Compound, System, Functional, Remark, log_10 K (25 °C)
reaction [As(OH)3] + C3H4O4 ⇌ [As(C3H3O4)(OH)2] + H2O in aqueous solution, "ligand, in any protonation state: malonate", LC-ωPBE-D3(BJ)/SMD//B3LYP-D4 with no outer waters, "not checked against measurements, and ωB97M-V/SMD's mean absolute error on binding constants is 8.1 log units", -1.4